{"compound": "RhCu2", "space_group": "No. 164", "method": "optB88-vdW", "formation energy per atom [eV atom⁻¹]": 0.04}
{"compound": "SrCd2Br5Cl", "space_group": "No. 8", "method": "PBEsol", "formation energy per atom [eV atom⁻¹]": -1.43}
{"compound": "SnSi2CGe2", "space_group": "No. 119", "method": "r2SCAN", "formation energy per atom [eV atom⁻¹]": 0.43}
{"compound": "MgZn4", "space_group": "I4/m", "method": "MACE-MPA-0 (machine-learned potential)", "formation energy per atom [eV atom⁻¹]": -0.03}
{"compound": "Ra2LaRuO6", "space_group": "No. 225", "method": "HSE06", "remark": "not the ground state", "formation energy per atom [eV atom⁻¹]": -2.40}
{"compound": "In2Ga2BAs5", "space_group": "No. 119", "method": "PBEsol", "formation energy per atom [eV atom⁻¹]": -0.04}
{"compound": "Ba3PdAs4", "space_group": "No. 71", "method": "r2SCAN", "formation energy per atom [eV atom⁻¹]": -1.08}
{"compound": "Y2Sc2CAs2", "space_group": "No. 139", "method": "LDA", "formation energy per atom [eV atom⁻¹]": -1.17}